First-principles data

HSE predicts that Mg on Ga's site next to Mn on Ga's site in wurtzite GaN in P63mc (charge +1, spin 1, about Cs symmetry, nucleus: Ga with 4 N at 1.93 to 2.05 Å, 3.19 Å from the atom with the most spin) (remark: the isotropic part lacks core polarization) has a smallest-magnitude principal value of the ⁶⁹Ga hyperfine tensor of 23.8 MHz, a ⁶⁹Ga principal hyperfine coupling constant (second largest in magnitude) of 23.9 MHz and a ⁶⁹Ga A-tensor eigenvalue of largest magnitude of 28.6 MHz. HSE gives the As–Ga complex (As_Ga–Ga_As) in zinc blende GaAs in F-43m, cubic (charge +1, spin 1/2, about Cs symmetry, nucleus: Ga with 3 As at 2.43 to 2.48 Å and 1 Ga at 2.49 Å, 2.49 Å from the atom with the most spin, mean of 2 alike) (remark: probably depends on the cell's size; sensitive to the k-mesh; the isotropic part lacks core polarization) a smallest-magnitude principal value of the ⁶⁹Ga hyperfine tensor of 162 MHz, a ⁶⁹Ga principal hyperfine coupling constant (second largest in magnitude) of 166 MHz and a ⁶⁹Ga A-tensor eigenvalue of largest magnitude of 287 MHz. HSE gives technetium incorporated on the gallium sublattice in β-Ga2O3 (charge +1, spin 3/2, on the Ga site with 6 O at a mean 2.00 Å, about Cs symmetry, nucleus: Ga with 6 O at 1.91 to 2.13 Å, 3.14 Å from the atom with the most spin, mean of 2 alike) (remark: the isotropic part lacks core polarization) a smallest-magnitude principal value of the ⁶⁹Ga hyperfine tensor of 22.9 MHz, a ⁶⁹Ga principal hyperfine coupling constant (second largest in magnitude) of 23.0 MHz and a ⁶⁹Ga A-tensor eigenvalue of largest magnitude of 26.1 MHz. HSE predicts that the C–Ga complex (C_O–Ga_Al) in α-Al₂O₃ in R-3c, rhombohedral (charge +1, spin 1/2, about C1 symmetry, nucleus: Ga with 5 O at 1.89 to 2.11 Å and 1 C at 2.01 Å, part of the defect, 2.01 Å from the atom with the most spin) (remark: this charge is never the stable one; the isotropic part lacks core polarization) has a smallest-magnitude principal value of the ⁶⁹Ga hyperfine tensor of 133 MHz, a ⁶⁹Ga principal hyperfine coupling constant (second largest in magnitude) of 135 MHz and a ⁶⁹Ga A-tensor eigenvalue of largest magnitude of 184 MHz. HSE gives Te on P's site next to a vacancy of Ga in zinc-blende GaP in F-43m (charge +1, spin 3/2, about C3v symmetry, nucleus: Ga with 4 P at 2.35 to 2.36 Å, 2.35 Å from the atom with the most spin, mean of 6 alike) (remark: the ground state is unsure; the isotropic part lacks core polarization) a smallest-magnitude principal value of the ⁶⁹Ga hyperfine tensor of -19.1 MHz, a ⁶⁹Ga principal hyperfine coupling constant (second largest in magnitude) of -21.5 MHz and a ⁶⁹Ga A-tensor eigenvalue of largest magnitude of -22.6 MHz.